Simulation summary

## vacant O site near the junction of SiO2 with the (110) surface of Si, 2.6 Å into the amorphous SiO2 from interface 1, total charge 0, reaction: Si-Si + H2 → Si-H + H-Si
r²SCAN results
remark: one path at one site in one model; may include a change elsewhere in the stack; only H's modes are counted; not checked against measurements
zero-point energy correction to the forward activation energy, with hydrogen: 0.021 eV
ZPE correction to the forward barrier (D): 0.015 eV
zero-point vibrational energy correction to the reverse activation barrier, ordinary hydrogen (¹H): -0.118 eV
zero-point correction to the reverse barrier with deuterium: -0.083 eV
zero-point energy correction to the reaction energy, with hydrogen: 0.139 eV
ZPE correction to the reaction energy (D): 0.098 eV